Crystal, Functional, Remark, Static dielectric constant
amorphous In46Ga37Sn17 oxide, r2SCAN, a learned potential made the glass, 15.1
amorphous Ga43Sn42Zn9Al6 oxide, r2SCAN, a learned potential made the glass, 13.4
"non-crystalline Si-Al-O-N (cation ratio Si:Al = 91:9, N/(N+O) = 0.77)", r2SCAN, a learned potential made the glass, 7.94
non-crystalline In0.53Ge0.25Si0.13Sn0.09Ox, r2SCAN, a learned potential made the glass, 12.3
"non-crystalline Hf-Zr-O-N (cation ratio Hf:Zr = 95:5, N/(N+O) = 0.31)", r2SCAN, a learned potential made the glass, 23.2
non-crystalline Hf0.35Zr0.29Al0.2Y0.16Ox, r2SCAN, a learned potential made the glass, 17.6
non-crystalline La0.64Sr0.36Ox, r2SCAN, a learned potential made the glass, 19.8
non-crystalline Sn0.61Zn0.24Si0.15Ox, r2SCAN, a learned potential made the glass, 13.0
non-crystalline AlCaSiOx (Al:Ca:Si = 78:12:10), r2SCAN, a learned potential made the glass, 8.51
non-crystalline Si0.7B0.24Ti0.06Ox, r2SCAN, a learned potential made the glass, 3.90
"non-crystalline Al-Hf-O-N (cation ratio Al:Hf = 54:46, N/(N+O) = 0.44)", r2SCAN, a learned potential made the glass, 16.0
amorphous In62Zn21W17 oxide, r2SCAN, a learned potential made the glass, 15.8
non-crystalline Sn0.38Zn0.33Hf0.29Ox, r2SCAN, a learned potential made the glass, 15.8
non-crystalline Ta0.59Ti0.41Ox, r2SCAN, a learned potential made the glass, 23.7
non-crystalline zinc gallium indium oxide (Zn0.62Ga0.26In0.12O1.19), r2SCAN, a learned potential made the glass, 13.0
amorphous Mg50Y35Hf15 oxide, r2SCAN, a learned potential made the glass, 15.7
non-crystalline hafnium germanium oxide (Ge/(Hf+Ge) = 0.05), r2SCAN, a learned potential made the glass, 18.2
"non-crystalline Ge–Te–Se (24 at.% Ge, 26 at.% Te and 50 at.% Se)", r2SCAN, a learned potential made the glass, 11.4
"non-crystalline Ge–Sb–Se (27 at.% Ge, 19 at.% Sb and 54 at.% Se)", r2SCAN, a learned potential made the glass, 19.3
amorphous Si26As14Ge12Te48, r2SCAN, a learned potential made the glass, 14.5
non-crystalline HfSrOx (Hf:Sr = 77:23), r2SCAN, a learned potential made the glass, 17.1
non-crystalline InMgOx (In:Mg = 90:10), r2SCAN, a learned potential made the glass, 15.2
amorphous Al72Sr17Si11 oxynitride with 45% N, r2SCAN, a learned potential made the glass, 9.36
non-crystalline Hf0.57Al0.43Ox, r2SCAN, a learned potential made the glass, 15.3
non-crystalline zinc gallium indium oxide (Zn0.57Ga0.27In0.16O1.215), r2SCAN, a learned potential made the glass, 13.2
"non-crystalline Ge–As–Te (48 at.% Ge, 5 at.% As and 47 at.% Te)", r2SCAN, a learned potential made the glass, 32.4
non-crystalline Al0.5La0.31Ti0.19Ox, r2SCAN, a learned potential made the glass, 15.5
non-crystalline Ta0.43Hf0.32Al0.25Ox, r2SCAN, a learned potential made the glass, 15.1
amorphous Zr73Y27 oxide, r2SCAN, a learned potential made the glass, 22.5
amorphous In77Zn13Ge10 oxide, r2SCAN, a learned potential made the glass, 15.8
non-crystalline Al0.58Si0.24Nb0.18Ox, r2SCAN, a learned potential made the glass, 8.40
amorphous Y54Hf34Ti12 oxide, r2SCAN, a learned potential made the glass, 19.5